DFT results

1. C<sub>8</sub>H<sub>6</sub>CrS<sub>4</sub> (P-1, triclinic): HSE06 hybrid DFT calculated band gap 2.77 eV